- C interstitial near the interface of SiO2 on the (0001) and (000-1) faces of 4H-SiC, model 3, 0.6 Å deep in amorphous SiO2 (interface 2, C-face 4H-SiC(000-1)/SiO2), Q = +2: 1 C, 1 O, Q = -2: 1 C, 1 H, 1 O, 1 Si: HISS (remark: one site in one model; one charge is only metastable; includes a wider rearrangement of the stack; the defect moves or rebonds away from this site; the same calculation in HSE06 missed its lab check) 0/-1 CTL referenced to the 4H-SiC VBM 3.81 eV